Simulation summary

formula & symmetry & case & method & result & experiment \\
\hline
KI2O5F & Pc & - & r2SCAN+rVV10 & atomic volume 18.0 Å^3/atom & - \\
Lu3InO6 & Ia-3 & - & DFT (r2SCAN) & net magnetic moment μ 0.00 μB per atom & - \\
Li2PbBi2 & I4mm & - & r2SCAN+rVV10 & atomic volume 24.5 Å^3/atom & - \\
KNa2AgBr4 & P4/mmm & - & r2SCAN+rVV10 & atomic volume 27.4 Å^3/atom & - \\
yttrium bismuth oxide (Y2BiO2) & I4/mmm & - & DFT (r2SCAN) & smallest principal value of ħω_p 0.27 eV; solar-weighted absorptance of a planar surface 46 %; −ε_1/ε_2 at 633 nm 0.00; reflectivity at 633 nm 65 %; visible light transmittance of a film 10 nm thick 95 %; 633 nm reflectivity contrast between light polarizations 64 points & - \\
LiSrAuBiAs & P4/nmm & - & DFT-PBE & atomic volume 25.0 Å^3/atom & - \\
MoBeB & Pmmm & - & DFT (r2SCAN) & density ρ 6.90 g/cm³; energy relative to the most stable decomposition products 43 meV per atom; E_coh 5.57 eV per atom; density of states at the Fermi energy 0.29 per eV per atom & - \\
Zr-Ni-Ir-Bi compound Zr3NiIr2Bi3 & Imm2 & - & DFT (r2SCAN) & logarithmic average phonon frequency ω_log in r2SCAN 13.7 meV; r2SCAN London penetration depth λ_L in the clean limit 115 nm; intrinsic coherence length ξ_0 from r²SCAN 1382 nm; λ⟨ω²⟩ (r2SCAN) 101 meV² & - \\
manganese dibromide & P-3m1 & - & r2SCAN+U & density ρ 4.17 g/cm³ & density 4.39 g/cm³ (hexagonal) \\
Li6MgO4 & P42/nmc & temperature: 300, bands: hse06, carriers: holes, doping: 19 & r2SCAN's bands fitted to HSE06's (with spin-orbit coupling) & SOC-included HSE06 gap of the input bands 6.31 eV & - \\
yttrium gallium sulfide (YGaS3) & R3m & - & r2SCAN+rVV10 & density ρ 3.65 g/cm³; energy relative to the most stable decomposition products 93 meV per atom; E_coh 4.86 eV per atom & - \\
double perovskite Sr2LuSbO6 & P21/c & - & hybrid DFT (HSE06) & theoretical smallest valence-to-conduction band separation at the same k-point 5.74 eV; theoretical band gap including spin-orbit coupling 5.57 eV; density ρ 6.88 g/cm³; energy relative to the most stable decomposition products -70 meV per atom & Sr2LuSbO6 (cubic, Fm-3m): density 6.9 g/cm³ \\